Formula, Space group, Case, Method, Remark, Result
wurtzite GaN, P63mc, "Na on Ga's site, charge +1, spin 3/2, about C3v symmetry, nucleus: Ga with 4 N at 1.94 to 1.95 Å, 3.45 Å from the atom with the most spin, mean of 3 alike", r2SCAN on HSE06 geometries, "the sign means little, as η is near 1", C_Q(⁶⁹Ga) 2.15 MHz
monoclinic indium gallium zinc oxide, "P2/m, monoclinic", "substitutional Li impurity at the Zn site (Li_Zn), Ga and Zn ordered in rows, charge 0, spin 1/2, about C1 symmetry, nucleus: Ga with 4 O at 1.84 to 1.87 Å, 2.66 Å from the atom with the most spin", HSE06, -, C_Q(⁶⁹Ga) 10.8 MHz; quadrupolar asymmetry parameter η_Q 0.63; local spin population from Voronoi analysis -0.004 electrons; s-orbital spin population in the atom's PAW sphere -0.002 electrons; integrated p spin density inside the atomic PAW sphere -0.004 electrons; atomic d spin population ρ_d (PAW sphere) 0.001 electrons
monoclinic gallium sesquioxide, -, "vacancy–N defect pair (Vac_O–N_O), charge +2, spin 1/2, on the O site with 4 Ga at a mean 2.01 Å and the O site with 3 Ga at a mean 1.87 Å, about C1 symmetry, nucleus: Ga with 4 O at 1.83 to 1.87 Å, 3.33 Å from the atom with the most spin", PBEsol on HSE06 geometries, -, C_Q(⁶⁹Ga) -16.5 MHz; local spin population from Voronoi analysis -0.001 electrons
α-quartz silicon(IV) oxide, "P3221, trigonal", "N–Ga defect pair (N_O–Ga_Si), charge 0, spin 1, about C1 symmetry, nucleus: Ga with 3 O at 1.76 to 1.77 Å and 1 N at 2.00 Å, part of the defect, 2.0 Å from the atom with the most spin", DD-PBE0 on HSE06 geometries, -, C_Q(⁶⁹Ga) 54.2 MHz; local spin population from Voronoi analysis -0.002 electrons